First-principles data

| Formula | Symmetry | Case | Method | Remark | Result |
|---|---|---|---|---|---|
| cubic NaCs2AsBr6 | Fm-3m, no. 225 | Va_Br^0, 30-atom cell | HSE06 | doubtful | theoretical largest gap near E_F 1.718 eV |
| TaAsO5 | - | slab model of the (100) surface, about 10 Å thick (on the ordered crystal's own axes) | r²SCAN | - | ionization potential (IP) 7.97 eV |
| 1T-titanium diselenide | P-3m1, no. 164 | Ir_Ti, 1 in 9 | r2SCAN+rVV10 | doubtful: the average over energy may be far from the value at the Fermi level itself, and can even change the other way | mean density of states in a window of roughly ±0.4 eV centred on E_F 0.228 states/eV per atom |
| orthorhombic Ag5Se2S (100) | Imm2, no. 44 | 4.4 Å film | HSE06 | doubtful: it includes the strain energy of another functional's geometry | E_surf 0.08 J m⁻² |